First-principles data

## Hf4Se2TeS5 (Cm)
DD-r²SCANH results
calculated band gap: 1.2 eV

## BaTa<sub>2</sub>Se<sub>2</sub>S<sub>4</sub> (Cm), at 2 gigapascals
evGW0@r²SCAN results
calculated smallest direct gap: 2.088 eV

## ordered Hf<sub>0.5</sub>Zr<sub>0.5</sub>Ta<sub>3</sub>Ge<sub>2</sub> (Amm2)
DFT-HSE06 results
calculated band gap: 0.0 eV

## Co<sub>3</sub>Ni<sub>2</sub> (P-3m1)
PET-OMat-S (machine-learned potential) results
remark: without LO-TO splitting
highest zone-center phonon frequency: 287 cm⁻¹